First-principles data

Q: What does HSE06 give for near-interface V_O in an Al2O3/SiO2/Si(001) heterostructure (2.2 Å deep in a-SiO2 beyond interface no. 3 (second interface of SiO2 with Al2O3), 1 Al and 1 Si around the site) (remark: one site in one model; one charge is only metastable; this method missed its lab check; includes rebonding)?
A: The vertical (Franck–Condon) transition level from charge state +1 to 0, above EV of Si is 0.77 eV, the Franck-Condon shift in the final state of the +1 → 0 charge transition is 2.09 eV and the ΔQ between the relaxed geometries of charge states +1 and 0 is 8.0 amu^½ Å.